Within r2SCAN+D3(BJ)-ATM, a nanosheet of MoNbSe4 in Pmma (layer number N = 1) is found to have a formation energy of -0.8 eV per atom.